Simulation summary

## HfSn$_2$SiO$_8$ (Cmmm), biaxially strained by +3% in the (001) plane
GGA-PBEsol results
static dielectric constant: 21

## Mg$_5$Zn$_2$O$_7$ (C2/m), ε_[010] = +1.5%, uniaxial
r²SCAN results
static dielectric constant: 13

## cadmium selenide (F$\bar{4}$3m), using the CdS cell parameters
GGA-PBEsol results
remark: doubtful
static dielectric constant: 10
measured: unstrained CdSe (hexagonal, P63mc): static permittivity = 10.6 (298 K)

## cesium silver indium chloride double perovskite (Fm$\bar{3}$m), at 0.5 GPa
GGA-PBE results
remark: doubtful
static dielectric constant: 10

## hafnium oxide (P4$_2$/nmc), biaxially strained by -2% in the (001) plane
GGA-PBEsol results
remark: doubtful
static dielectric constant: 37
measured: unstrained HfO2 (phase not stated): static permittivity = 21 (approximate value)

## ordered InGa$_{0.5}$Al$_{0.5}$O$_3$ (P$\bar{6}$m2), biaxially strained by -1% in the (11$\bar{2}$0) plane
GGA-PBEsol results
static dielectric constant: 11

## ordered Mg$_{0.5}$Cd$_{0.5}$S (R$\bar{3}$m), +1.5% biaxial strain in (0001), no Poisson relaxation
GGA-PBE results
static dielectric constant: 31

## Cs$_2$LiBiBr$_6$ (Fm$\bar{3}$m), ε_[111] = -0.5%, uniaxial
GGA-PBEsol results
static dielectric constant: 16

## 2H-CuGaO2 (P63/mmc), -1% biaxial strain in the (0001) plane
GGA-PBE results
static dielectric constant: 11

## orthorhombic BaCl2 (Pnma), +1.5% biaxial strain in the (100) plane
GGA-PBEsol results
static dielectric constant: 11
measured: unstrained BaCl2 (Pnma): static permittivity = 11.4 (293 K, anhydrous, at 60 MHz)

## AgNaBr$_2$ (R$\bar{3}$m)
GGA-PBEsol results
static dielectric constant: 9

## TiGeO$_4$ (Pmn2$_1$)
GGA-PBE results
static dielectric constant: 119